First-principles data

Calculations on AlBIr3Y (P63/mmc) with r2SCAN (remark: doubtful: the cell and its end members may not have kept one structure) yield an energy of mixing from YIr3B2 and YIr3Al2 in the P6/mmm structure of 187.8 meV/atom.